Computed values

## rutile tin(IV) oxide (No. 136), Ga at the Sn position (Ga_{Sn}), in the q = -1 charge state
HSE06 results
distance from Ga to O (the 4 nearest O): 2.02 Å
stretching force constant between Ga and O (the 4 nearest O): 2.2 eV/Å²
distance from Ga to O (the 5th to 6th nearest O): 2.02 Å
stretching force constant between Ga and O (the 5th to 6th nearest O): 1.9 eV/Å²

## monoclinic zirconium(IV) oxide, Ga at the Zr position (Ga_{Zr}), in the q = -1 charge state
PBEsol results
distance from Ga to O (the 7th nearest O): 2.69 Å
stretching force constant between Ga and O (the 7th nearest O): -1.6 eV/Å²